Simulation summary

Task: estimate the PBEsol result for Hf2GaB6 [P6/mmm, hexagonal].
Answer: N(E) within ~0.2 eV of EF 0.192 states/eV per atom

Task: estimate the HSE06 result for AcCuSeO6 [P312, trigonal] (remark: doubtful: two programs disagree under PBEsol).
Answer: theoretical band gap 2.57 eV

Q: What does PET-OMat-S (machine-learned potential) give for Na2Mg2PSb [P4mm, tetragonal]?
A: The formation energy from the elements is -0.54 eV/atom.

Q: What does PBEsol give for KLaTi2O6 [Imm2, orthorhombic]?
A: The CBM effective mass is 0.86 m0.